Computed values

formula; space group; system; functional; remark; result
Hf2RuAu6(001) surface; C2/m, #12; thickness t = 12.4 Å; HSE12s; -; electron work function 4.5 eV
Hf3Zr5N8; R-3m, #166; Cl incorporated on the N sublattice (Cl_N) (next to 3 Hf and 3 Zr), sublattice concentration 1/16; N12; -; energy of substitution 4.3 eV
PdAl5; I4/mcm, #140; Zn incorporated on the Pd sublattice (Zn_Pd), sublattice concentration 1/8; mBEEF; -; average DOS within approximately ±0.4 eV of the Fermi level 0.254 states/eV per atom
GaAl3As4; R3m; Pb substituting for Al (site 4 of 6), 1 in 18; DFT-LDA; doubtful: it includes the strain energy of another functional's geometry; energy of substitution 2.1 eV
FePt4(110) surface; I4/m, #87; thickness t = 8.7 Å; SevenNet-l3i5 (machine-learned potential); -; γ_surf 1.6 J/m²
HfTiGe2O8; Imm2; -; vdW-DF3-opt1; -; "calculated largest eigenvalue gap in the neighborhood of the Fermi level 1.594 eV; calculated gap between the highest occupied and lowest unoccupied levels 1.594 eV"
Ni5As2; C2/c; neutral Ni vacancy (13-fold site), 28-atom cell; r2SCAN+rVV10; -; average DOS within approximately ±0.4 eV of the Fermi level 0.635 states/eV per atom
Cs2ZnPo2; C2/c, #15; -; MS1; -; "calculated largest eigenvalue gap in the neighborhood of the Fermi level 1.676 eV; calculated gap between the highest occupied and lowest unoccupied levels 1.676 eV"
Pt2BiSe3; R-3m, #166; Pb incorporated on the Bi sublattice (Pb_Bi), sublattice concentration 1/4; r2SCAN+D3(BJ); -; "length of lattice vector a 7.426 Å; length of lattice vector c 17.18 Å; ⟨dNN⟩ (dopant site, 3-fold coordination) 2.917 Å; volumetric strain based on volume per atom -0.350 %"
InAl3P3As; R3m; neutral In-on-P antisite (next to 1 Al and 3 In), 32-atom cell; DFT (r2SCAN); -; calculated gap between the highest occupied and lowest unoccupied levels 0.000 eV
Y4CoAg(001) surface; C2/c, #15; thickness t = 11.6 Å; DFT (r2SCAN); doubtful: it includes the strain energy of another functional's geometry; γ_surf 1.2 J/m²
Y2VAsO8; I-4m2, #119; -; DFT (PBEsol); -; harmonic mean of the directional hole effective masses 3.572 mₑ
LuNiAl2(001) surface; Cmcm, #63; thickness t = 13.5 Å; DFT (r2SCAN); -; electron work function 4.1 eV
MgCd5Te6; P2, #3; Sb incorporated on the Te sublattice (Sb_Te) (next to 4 Cd), sublattice concentration 1/12; hybrid DFT (HSE06); -; "calculated largest eigenvalue gap in the neighborhood of the Fermi level 1.478 eV; calculated gap between the highest occupied and lowest unoccupied levels 0.000 eV"
AuCoS2; R-3m; (10-10) surface, 5.7 Å film; DFT (r2SCAN); -; γ_surf 1.1 J/m²
In3GaNAs3; P1, #1; Si incorporated on the Ga sublattice (Si_Ga), sublattice concentration 1/4; r2SCAN+SOC; doubtful: it includes the strain energy of another functional's geometry; energy of substitution 0.4 eV